DFT results

Calculations on tetragonal YMg2Si2 [No. 123] with DFT (r2SCAN) yield a net moment of 0.00 μB/atom.